Task: estimate the r2SCAN result for Eu2SiSe4 (P2_1, No. 4).
Answer: volume 27.4 Å³ per atom